alpha-Al2O3 [R-3c], C on Al's site next to a vacancy of O, charge 0, spin 1/2, about C1 symmetry, nucleus: Al with 6 O at 1.81 to 2.03 Å, 2.4 Å from the atom with the most spin; PBEsol on HSE06 geometries (remark: this charge is never the stable one); quadrupole coupling eQVzz/h of ²⁷Al: -3.41 MHz; net spin on the atom (in its Voronoi cell): 0.005 electrons
wurtzite AlN [#186], Al_{N}, charge -1, spin 1/2, about Cs symmetry, nucleus: Al with 3 N at 1.91 to 1.92 Å and 1 Al at 2.27 Å, 2.27 Å from the atom with the most spin; PBEsol on HSE06 geometries; quadrupole coupling eQVzz/h of ²⁷Al: -1.98 MHz; net spin on the atom (in its Voronoi cell): 0.003 electrons